DFT results

| Crystal | Space group | Theory | E_form [eV per atom] |
|---|---|---|---|
| Mg2MoB6 | P6/mmm | r²SCAN | -0.32 |
| K3NaNb4O8F8 | P21/m | r2SCANh | -3.11 |
| K4Sr12Sn7Bi12 | P-43n | r2SCAN+rVV10 | -0.69 |
| Ba4Cu3Si20 | Pm-3n | r²SCAN | -0.23 |
| BaSr2H6 | P-3m1 | HSE06+D3 | -0.62 |
| Hf3O3N2 | R-3m | HSE | -2.63 |
| Ag2BeSiO4 | I-4 | GGA-PBEsol | -1.76 |
| GeN2S2O8F6 | C2/m | rev-vdW-DF2 | -1.34 |
| IrAlSi | Cmce | r²SCAN | -0.80 |
| Na3AlAs2 | Ibam | r²SCAN | -0.66 |
| Sm4Si2O7Te3 | I41/amd | r2SCANh | -2.93 |
| AgGa2AsP4 | I-42m | HSE06+D3 | -0.12 |